DFT results

According to r2SCAN shifted to the HSE06 gap, K2MgSnO4 (I-4) has a photon energy at which the direct absorption coefficient reaches 1 μm⁻¹ of 4.44 eV, a calculated optical absorption onset relative to E_g of 0.02 eV, a photon energy at which the direct absorption coefficient reaches 10 μm⁻¹ of 4.91 eV, an α_direct at λ = 589 nm of 0.00 per μm and an ideal solar cell efficiency for a 0.5 μm thick absorber with direct absorption only of 0.0 %. According to r2SCAN shifted to the HSE06 gap, Cs3F5Zn (I4/mcm, no. 140) has a photon energy at which the direct absorption coefficient reaches 1 μm⁻¹ of 7.33 eV, a calculated optical absorption onset relative to E_g of 0.84 eV, a photon energy at which the direct absorption coefficient reaches 10 μm⁻¹ of 8.35 eV, an α_direct at λ = 589 nm of 0.00 per μm and an ideal solar cell efficiency for a 0.5 μm thick absorber with direct absorption only of 0.0 %.